When HNSr2 in Fd-3m (at the lattice parameters of Sr2NF) is calculated with DFT (PBEsol), the m_h* (harmonic average over directions) is 4.051 mₑ.
We ran MACE-MPA-0 (machine-learned potential) on PuGe2 in C2/c (+1.5% uniaxial strain along [001]) and found that its elastic strain energy is 0.632 meV per atom and its uniaxial normal stress (compression negative) is 0.526 GPa.
When PbCd5S6 in P3m1 is calculated with PET-OMat-S (machine-learned potential), the mean atomic volume is 27.6 Å³ per atom.
When LiNaNiO2Rb in I-4m2 (at the lattice parameters of KNaLiNiO2) is calculated with DFT (PBEsol), the magnetic moment per atom is 0.17 μB per atom.